DFT results

Task: estimate the HSEsol result for the lutetium platinum silicide LuPt2Si2 [I4/mmm] (on the lattice of LuCr2Si2).
Answer: theoretical band gap 0.00 eV

Q: What does HSE06 give for Ba2SrMgZn2Se6 [C2/m] (remark: doubtful: it includes the strain energy of another functional's geometry)?
A: The enthalpy of formation is -1.64 eV atom⁻¹.

Task: estimate the r2SCAN result for intermetallic Ta2FeCoNi4 [Cmmm].
Answer: net magnetic moment μ 0.41 Bohr magnetons per atom

Q: What does PBEsol give for W4VC5 [P-6m2]?
A: The volume per atom is 10.1 A^3/atom.

Task: estimate the r2SCAN result for intermetallic YCuPdIn [F-43m] (remark: without LO-TO splitting).
Answer: ω_max(Γ) 179 cm⁻¹

Task: estimate the PBEsol result for intermetallic MgYZn4 [P6/mmm].
Answer: average DOS within approximately ±0.2 eV of the Fermi level 0.459 states/eV per atom, Hill shear modulus 37.25 GPa, Young's modulus (Voigt–Reuss–Hill average) 95.31 GPa, elastic constant C11 146.2 GPa, elastic constant C12 34.00 GPa and elastic constant C13 57.85 GPa

Task: estimate the PET-OMat-S (machine-learned potential) result for the barium iron lead oxide Ba3Fe2PbO9 [P-3m1] (remark: not the ground state).
Answer: elastic constant C44 64.47 GPa, Poisson's ratio (Voigt–Reuss–Hill average) 0.239, isotropic aggregate V_P 5.320 km/s, aggregate shear-wave velocity V_S 3.114 km/s and Θ_D (elastic) 425.1 K

Q: What does PBEsol give for intermetallic NiAl4Ga [P4/mmm]?
A: The volume per atom is 16.4 A^3/atom.

Task: estimate the PET-OMAD-S (machine-learned potential) result for intermetallic TaAgCu4 [F-43m].
Answer: bulk modulus B_0 168 GPa

Task: estimate the OFR2 result for Sc3Al2GaN6 [P3m1].
Answer: enthalpy of formation -1.48 eV atom⁻¹

Task: estimate the r2SCAN result for cadmium metastannate (CdSnO3) [R3c].
Answer: effective mass of electrons 0.19 mₑ

Task: estimate the PET-MAD-S 1.6 (machine-learned potential) result for LaPbSbO6 [P312] (+2% biaxial strain in the (11-20) plane).
Answer: total energy per atom referenced to zero strain 6.098 meV atom⁻¹ and mean in-plane normal stress in the tension-positive convention 3.177 GPa